First-principles data

| crystal | system | theory | remark | net p spin on the atom (in its PAW sphere) [electrons] |
|---|---|---|---|---|
| monoclinic O2Zr | Sc–Nb defect pair (Sc_Zr–Nb_Zr), charge +1, spin 1/2, about C1 symmetry, nucleus: O with 2 Zr at 2.05 Å and 1 Sc at 2.14 Å, 2.7 Å from the atom with the most spin | HSE06 | a lower, rearranged state exists | 0.039 |